Calculated properties

Crystal; Symmetry; Case; Functional; Remark; Result
amorphous InZnO_x (In/Zn = 2/1); -; "O atom (bonded to 2 In and 2 Zn; 2.97 Å from the defect) at interstitial H (charge -1; as H on metal; nearest metals In at 1.8 Å, Zn at 2.2 Å, Zn at 2.5 Å, In at 2.7 Å and In at 3.0 Å)"; r2SCAN; "not checked against measurements; a learned potential made the glass; usually not the lowest form at this charge; includes a lasting rearrangement of the glass; without the cell's charged background, about 0.2 eV higher per unit of positive charge; with the core hole its sign may differ"; "initial-state O 1s binding-energy shift (relative to its element's mean in the defect-free film) -0.19 eV; initial-state O 1s binding-energy shift (relative to the same atom without the defect) -0.06 eV"
W(110) with half a monolayer of O adsorbed at three-fold hollows in a (2×1) pattern; -; "S atom (in SH; bonded to H, and to 3 W of the surface) of the adsorbed product of the step H2S → SH* + H* (H2S dissociates at a bond to H), adsorbed at a surface density of 0.88 × 10¹⁴ per cm²"; PBEsol ΔSCF on r²SCAN+rVV10 geometries; "not checked against measurements; the product may have lower forms"; core-level S 2p3/2 binding-energy shift (relative to S bonded to 2 H in gaseous H2S, after adding the adsorbate-free surface's work function) -2.62 eV
MoP; P-6m2; zirconium diffusion by exchange with a vacancy, replacing molybdenum, with a molybdenum-site vacancy as its partner; optB86b-vdW on r²SCAN geometries; "the same calculation in r2SCAN missed its lab check; a structure wasn't relaxed in its final electronic state"; activation energy of diffusion at a fixed vacancy concentration 3.94 eV
Co occupying the Ru sublattice at the Σ9 (221)[1-10] symmetric tilt boundary of CsCl-structured RuAl; -; solute coverage 1.25 atoms/nm²; PBEsol; "not checked against measurements; the functionals disagree on the sign"; segregation energy from the same sort of site in bulk RuAl (negative if bound) (most stable site) 0.26 eV